{"formula": "CsNiSO4", "sg": "Pnma", "xc": "PBE+U", "largest spin moment on one atom [μB]": 0.990}